Calculated properties

Calculations on the W-Ni-Pt compound WNi$_4$Pt$_5$ (space group P4/mmm) with r2SCAN meta-GGA yield an average W Bader charge of 0.98 e, an average Ni Bader charge of 0.40 e and an average Pt Bader charge of -0.52 e.
Calculations on Tl$_2$(SH)Br (space group P2$_1$/m) with r²SCAN+rVV10 yield an average Tl Bader charge of 0.62 e, an average H Bader charge of -0.03 e, an average S Bader charge of -0.55 e and an average Br Bader charge of -0.67 e.
With r2SCAN meta-GGA, we obtain for the lithium iridium oxide Li$_3$IrO$_4$ (space group C2/m) an average Li Bader charge of 0.90 e, an average Ir Bader charge of 1.96 e and an average O Bader charge of -1.17 e.
With r2SCAN meta-GGA, we obtain for Sr3GaIrO7 (space group Cm) an average Sr Bader charge of 1.61 e, an average Ga Bader charge of 1.96 e, an average Ir Bader charge of 2.04 e and an average O Bader charge of -1.26 e.
Calculations on TbMoO4Br (space group P-1) with r2SCAN meta-GGA yield an average Tb Bader charge of 2.25 e, an average Mo Bader charge of 2.77 e, an average O Bader charge of -1.08 e and an average Br Bader charge of -0.70 e.
Calculations on the calcium aluminum germanide Ca$_2$Al$_3$Ge (space group R$\bar{3}$m) with r2SCAN meta-GGA yield an average Ca Bader charge of 1.28 e, an average Al Bader charge of -0.26 e and an average Ge Bader charge of -1.78 e.
With r²SCAN+rVV10, we obtain for the indium chloride InCl$_3$ (space group C2/m) an average In Bader charge of 1.74 e and an average Cl Bader charge of -0.58 e.
With r²SCAN+U, we obtain for BiCrO4 (space group Cmmm) an average Bi Bader charge of 2.64 e, an average Cr Bader charge of 1.95 e and an average O Bader charge of -1.15 e.
Calculations on C9H9N3O2 (space group P-1) with r²SCAN+rVV10 yield an average C Bader charge of 0.17 e, an average H Bader charge of 0.08 e, an average O Bader charge of -0.51 e and an average N Bader charge of -0.41 e.
With r2SCAN meta-GGA, we obtain for the Sr-Au-Sn compound Sr$_2$AuSn$_3$ (space group Cm) an average Sr Bader charge of 1.35 e, an average Au Bader charge of -1.20 e and an average Sn Bader charge of -0.50 e.
With r²SCAN+rVV10, we obtain for the lead gadolinium copper selenide PbGdCuSe$_3$ (space group Cmcm) an average Pb Bader charge of 1.06 e, an average Gd Bader charge of 1.81 e, an average Cu Bader charge of 0.29 e and an average Se Bader charge of -1.05 e.
Calculations on BeSb2 (space group C2/c) with r²SCAN+rVV10 yield an average Be Bader charge of 1.46 e and an average Sb Bader charge of -0.73 e.